Simulation summary

compound & system & functional & remark & ⁷³Ge isotropic HF parameter a [MHz] & ⁷³Ge anisotropic hf coupling A_aniso (A∥ = A_iso + 2A_aniso) [MHz] \\
\hline
germanium & Si–S defect pair (Si_Ge–S_Ge), at the measured lattice, charge +1, spin 1/2, about Cs symmetry, nucleus: Ge with 4 Ge at 2.44 to 2.45 Å, 6.09 Å from the atom with the most spin & DD-PBE0 on HSE06 geometries & the isotropic part lacks core polarization & -12.1 & -1.20 \\